Simulation summary

At the PET-OMat-S (machine-learned potential) level, rhombohedral scandium vanadium carbide (ScVC$_2$) (R$\bar{3}$m) (-1.2% biaxial strain in the (10-10) plane) shows an energy relative to the unstrained cell of 4.484 meV/atom and a mean in-plane stress, positive in tension of -5.701 GPa.

At the DFT (PBE) level, monoclinic Hg$_5$Se$_2$Te$_3$ (C2) (+1.5% biaxial strain in the (001) plane) shows an energy relative to the unstrained cell of 2.115 meV/atom and a mean in-plane stress, positive in tension of 0.669 GPa.

According to DFT (PBE), orthorhombic magnesium aluminate (Imma) (+2.4% biaxial strain in the (010) plane) has an energy relative to the unstrained cell of 13.80 meV/atom and a mean in-plane stress, positive in tension of 9.324 GPa.

At the DFT-LDA level, a sheet of MoTe2 (+2.4% biaxial strain in its plane) shows an energy relative to the unstrained cell of 13.42 meV/atom and a mean in-plane stress, positive in tension of 2.524 N/m.

At the DFT-LDA level, wurtzite SiGe (P6$_3$mc) (+1.2% uniaxial strain along [11-20]) shows an energy relative to the unstrained cell of 1.489 meV/atom and a uniaxial stress, positive in tension of 1.923 GPa.

According to PET-MAD-S 1.6 (machine-learned potential), In4GaAlN6 (Cm) (-3.6% uniaxial strain along [100]) has an energy relative to the unstrained cell of 11.52 meV/atom and a uniaxial stress, positive in tension of -7.143 GPa.

According to r2SCAN+rVV10, hexagonal tin molybdenum sulfide (SnMoS$_4$) (P$\bar{6}$m2) (+1.5% biaxial strain in the (0001) plane) has an energy relative to the unstrained cell of 6.616 meV/atom and a mean in-plane stress, positive in tension of 3.483 GPa.

At the PET-OMat-S (machine-learned potential) level, AgBiO2 (C2/m) (+2.4% uniaxial strain along [001], other dimensions held) shows an energy relative to the unstrained cell of 1.902 meV/atom and a uniaxial stress, positive in tension of 1.161 GPa.

At the PET-OMat-S (machine-learned potential) level, anatase-type zirconia (I4$_1$/amd) (-1.5% biaxial strain in the (001) plane) shows an energy relative to the unstrained cell of 5.287 meV/atom and a mean in-plane stress, positive in tension of -3.871 GPa.

According to Stillinger-Weber (force field), Cd4Hg2SeS5 (P3m1) (+4.5% biaxial strain in the (11-20) plane) has an energy relative to the unstrained cell of 37.22 meV/atom and a mean in-plane stress, positive in tension of 5.001 GPa.

At the PET-MAD-S 1.6 (machine-learned potential) level, In2GaAlN4 (P21) (+3% shear strain between [100] and [010]) shows an energy relative to the unstrained cell of 2.508 meV/atom and a shear stress of 2.113 GPa.

According to PET-MAD-S 1.6+D3(BJ) (machine-learned potential), tetragonal zinc selenide (P4/nmm) (+3% biaxial strain in the (001) plane) has an energy relative to the unstrained cell of 7.177 meV/atom and a mean in-plane stress, positive in tension of 1.656 GPa.

At the rev-vdW-DF2 level, monoclinic Sn$_2$Ge$_2$SeTe$_3$ (Pm) (-0.75% uniaxial strain along [100]) shows an energy relative to the unstrained cell of 0.124 meV/atom and a uniaxial stress, positive in tension of -0.145 GPa.

According to PBE+D3(BJ), trigonal GaIn$_3$Se$_3$S (P3m1) (+1.5% biaxial strain in the (0001) plane) has an energy relative to the unstrained cell of 3.114 meV/atom and a mean in-plane stress, positive in tension of 1.186 GPa.

According to DFT (PBEsol), rhombohedral Ga$_4$InP$_4$Sb (R3m) (-0.5% uniaxial strain along [0001]) has an energy relative to the unstrained cell of 0.261 meV/atom and a uniaxial stress, positive in tension of -0.658 GPa.

At the PET-MAD-S 1.6 (machine-learned potential) level, beta-tin nitride (P6$_3$/m) (-3% uniaxial strain along [0001]) shows an energy relative to the unstrained cell of 10.89 meV/atom and a uniaxial stress, positive in tension of -6.949 GPa.